Computed values

At the r²SCAN level, the 96 O atoms in InGaZnO4 with an amorphous structure (non-defective cell, melt-quench realization 5) (remark: such values missed their lab check; a learned potential made the glass) shows a site-averaged absolute value of C_Q for ¹⁷O (all O sites) of 3.53 MHz, a magnitude of the ¹⁷O quadrupole coupling constant C_Q averaged over the 43 atoms with 3 metal nearest neighbors of 4.73 MHz and a magnitude of the ¹⁷O quadrupole coupling constant C_Q averaged over the 53 atoms with 4 metal nearest neighbors of 2.56 MHz.